K2BaAuBO3 [P63/mmc, no. 194] was studied in hybrid DFT (HSE06), where its theoretical minimum vertical gap between the valence and conduction bands equals 2.99 eV and its theoretical Eg^SOC equals 2.90 eV.